Task: estimate the LDA result for CaMg14Nb (P-6m2).
Answer: N(E) within ~0.4 eV of E<sub>F</sub> 0.599 states/eV per atom

Q: What does PBEsol give for Si<sub>8</sub>Ge<sub>6</sub>SnC (Cm)?
A: The N(E) within ~0.4 eV of E<sub>F</sub> is 0.118 states/eV per atom and the mixing enthalpy with respect to Pm Si<sub>4</sub>Ge<sub>3</sub>Sn and Pm Si<sub>4</sub>Ge<sub>3</sub>C is 20.52 meV per atom.

Task: estimate the r2SCAN result for Sb substituting for Ge in Ti4Si3Ge (Fmmm) (1 in 4).
Answer: N(E) within ~0.4 eV of E<sub>F</sub> 0.581 states/eV per atom

Q: What does PBE give for the neutral point defect V<sub>Zr</sub> in Zr<sub>2</sub>Ga (I4/mcm) (supercell size: 24 atoms)?
A: The N(E) within ~0.4 eV of E<sub>F</sub> is 1.073 states/eV per atom.